Simulation summary

Langmuir–Hinshelwood step SiH4* + F* → SiH3* + HF* on the (110) surface of Mo precovered with 10.7 F per nm², slab area 1.12 × 10⁻¹⁴ cm² per cell by harmonic transition-state theory on RPBE//rev-vdW-DF2 (remark: the layer rearranges into a higher form than its reference, and a lower one may exist; an adsorbed state may be short-lived; it may split as it lands; the layer has a lower arrangement that the search missed; the barrier may be too high, as the path starts above the reactants' lowest state; only an estimate, as no saddle converged) => log10(kf/s⁻¹) at 200 °C, per site at unit coverages -5.8, log10(kf/s⁻¹) at 300 °C, per site at unit coverages -2.5, log10(kf/s⁻¹) at 400 °C, per site at unit coverages -0.2
F–Si bond cleavage in adsorbed SiF on Ru(0001), leaving F* and Si* by harmonic transition-state theory on RPBE//rev-vdW-DF2 => base-10 logarithm of the forward reaction rate constant in s⁻¹ at 200 °C -6.7, base-10 logarithm of the forward reaction rate constant in s⁻¹ at 300 °C -3.2, base-10 logarithm of the forward reaction rate constant in s⁻¹ at 400 °C -0.8, log10 of the reverse reaction rate per site in s⁻¹ at unit coverages and 300 °C 9.4
the reaction CHCHO* → CHCO* + H* on Rh(211) by harmonic transition-state theory on rev-vdW-DF2 (remark: this method missed its lab check on barriers) => base-10 logarithm of the forward reaction rate constant in s⁻¹ at 200 °C 6.1, base-10 logarithm of the forward reaction rate constant in s⁻¹ at 300 °C 7.3, base-10 logarithm of the forward reaction rate constant in s⁻¹ at 400 °C 8.2, log10 of the reverse reaction rate per site in s⁻¹ at unit coverages and 300 °C 0.7